Calculated properties

When Mo segregated at the Σ5 (210)[001] symmetric tilt grain boundary in fcc Ir (substituting for Ir 1.9 Å from the boundary plane, one solute atom per 0.83 nm²) is calculated with r2SCAN (remark: this method missed its lab check), the segregation energy ΔE_seg from a bulk Ir substitutional site (negative if bound) is 0.14 eV.
We ran r2SCAN on interfacial Co in the Ir(111)/Ti-TiN(111) coincidence interface (Ti-terminated TiN) (substituting on the most compressed Ir site, one solute atom per 1.02 nm², matched at 16:13 surface cells, rotated by 13.9°, TiN strained by 0.8% and 0.8%) (remark: not checked against measurements; an idealized interface, with no sites tried inside the TiN) and found that its segregation energy ΔE_seg from a bulk Ir substitutional site (negative if bound) is -0.10 eV.